Computed values

Compound, Space group, System, Method, Computed band gap [eV]
Li4IrO5, I4/m, "(100) surface, 9.9 Å film", hybrid DFT (HSE06), 0.00
CaMg₂PBi, P3m1, -, hybrid DFT (HSE06), 1.19